Computed values

According to harmonic transition-state theory on rev-vdW-DF2, cyclo[CH2CH2CH2CH2CHCH]* -> cyclo[CH2CH2CH2CHCHCH]* + H* on Si-terminated Mo3Si(110) (remark: this method missed its lab check on barriers) has a log10 of the rate constant of the forward reaction in s⁻¹ at 200 °C of 8.5, a log10 of the rate constant of the forward reaction in s⁻¹ at 300 °C of 9.0, a log10 of the rate constant of the forward reaction in s⁻¹ at 400 °C of 9.4, a log10(k_rev/s⁻¹) at 300 °C, per site at unit coverages of 8.6 and a log10 of the probability of reaction per surface impingement from the gas at 300 °C of -2.2.